Simulation summary

With r2SCAN, we obtain for IrGe [Pnma, orthorhombic] a bulk modulus of 184 GPa.